Simulation summary

Task: estimate the r2SCAN+rVV10 result for Na2Si5B50O18 (space group P1).
Answer: computed least direct gap 0.91 eV

Task: estimate the BEEF-vdW against the same mixture result for LiPrPb6 (space group No. 225) (compare: mixture).
Answer: energy in BEEF-vdW above the mixture of its competing phases 28 meV per atom

Task: estimate the r²SCAN result for RhSi2 (space group No. 225).
Answer: density 5.88 g/cm³, energy above competing phases 79 meV/atom, cohesive energy 5.42 eV/atom and states at Fermi level 0.32 per eV per atom

Task: estimate the r2SCAN+rVV10 result for SrCr2O4 (space group No. 11).
Answer: shear modulus 63 GPa and Young's modulus 163 GPa